Computed values

symmetric Σ17 (334) [1$\bar{1}$0] tilt boundary in body-centered cubic molybdenum by DFT-PBEsol (remark: the same calculation in r2SCAN missed its lab check) -> GB energy 1.948 J m-2
(77$\bar{1}$)/($\bar{5}$$\bar{5}$7) asymmetric tilt boundary with a Σ11 misorientation about [1$\bar{1}$0] in face-centred cubic Cu by RPBE (remark: the same calculation in r2SCAN missed its lab check; a lower structure may exist; may depend on the cell's size) -> GB energy 0.601 J m-2
Σ9 [1$\bar{1}$0] (111)//($\bar{1}$$\bar{1}$5) asymmetrical tilt boundary in FCC Ir by RPBE (remark: the same calculation in r2SCAN missed its lab check) -> GB energy 1.362 J m-2